Computed values

Compound & Symmetry & Theory & Result \\
\hline
NH4LuCl4 & C2/c & r2SCAN+rVV10 shifted to the HSE06 gap & long-wavelength refractive index 1.69; optical dielectric constant 2.85; refractive index at 589 nm 1.71; birefringence in the long-wavelength limit 0.031; birefringence at a wavelength of 589 nm 0.034; ν_d 44 \\
Zr(AsO4)F & C2/m, no. 12 & r2SCAN shifted to the HSE06 gap & long-wavelength refractive index 1.80; optical dielectric constant 3.25; refractive index at 589 nm 1.83; birefringence in the long-wavelength limit 0.062; birefringence at a wavelength of 589 nm 0.065; ν_d 47 \\
CaRuF6 & C2/m & r2SCAN+rVV10 shifted to the HSE06 gap & long-wavelength refractive index 1.63; optical dielectric constant 2.67; refractive index at 589 nm 1.66; birefringence in the long-wavelength limit 0.079; birefringence at a wavelength of 589 nm 0.081; photon energy at which the direct absorption coefficient reaches 1 μm⁻¹ 2.71 eV \\
SmDyNBrCl2 & C2/m, no. 12 & r2SCAN+rVV10 shifted to the HSE06 gap & long-wavelength refractive index 2.05; optical dielectric constant 4.19; refractive index at 589 nm 2.11; birefringence in the long-wavelength limit 0.069; birefringence at a wavelength of 589 nm 0.081; ν_d 25 \\
FrCuF4 & P4/mbm, no. 127 & r2SCAN shifted to the HSE06 gap & long-wavelength refractive index 1.77; optical dielectric constant 3.13; refractive index at 589 nm 1.85; birefringence in the long-wavelength limit 0.080; birefringence at a wavelength of 589 nm 0.138; ν_d 11 \\
Cs2Pb2BrCl5 & Amm2 & r2SCAN+rVV10 shifted to the HSE06 gap & long-wavelength refractive index 1.93; optical dielectric constant 3.73; refractive index at 589 nm 2.02; birefringence in the long-wavelength limit 0.058; birefringence at a wavelength of 589 nm 0.082; ν_d 12 \\
CsCuInBr6 & P1, no. 1 & r2SCAN+rVV10 shifted to the HSE06 gap & long-wavelength refractive index 2.02; optical dielectric constant 4.10; refractive index at 589 nm 2.15; birefringence in the long-wavelength limit 0.198; birefringence at a wavelength of 589 nm 0.663; photon energy at which the direct absorption coefficient reaches 1 μm⁻¹ 1.98 eV \\
tungsten(IV) telluride (WTe2) & P-6m2, no. 187 & r2SCAN shifted to the HSE06 gap with spin–orbit coupling & long-wavelength refractive index 3.56; optical dielectric constant 12.7; refractive index at 589 nm 4.08; birefringence in the long-wavelength limit 0.929; birefringence at a wavelength of 589 nm 1.156; photon energy at which the direct absorption coefficient reaches 1 μm⁻¹ 1.15 eV \\